DFT results

Crystal	System	Theory	Remark	⁷¹Ga quadrupole coupling C_Q (eQV_zz/h) [MHz]	Quadrupolar asymmetry
amorphous InGaZnO4 of low density (4.75 g/cm³)	Ga atom (with a share of the trapped electrons; neighbours O at 1.84, 1.87 and 1.90 Å; nearest metal In at 2.61 Å; 1.88 Å from the defect) at an O vacancy (charge 0; the missing O was bonded to 2 In and 1 Ga; nearest metals In at 1.5 Å, Ga at 1.9 Å, Zn at 3.0 Å, In at 3.1 Å and Ga at 3.4 Å)	LAK on r²SCAN geometries	such values missed their lab check; a learned potential made the glass; includes a lasting rearrangement of the glass	10.4	0.85